Computed values

1. Sc₅SiTe₄ (I4/m): HSE06 theoretical electronic band gap 0.0 eV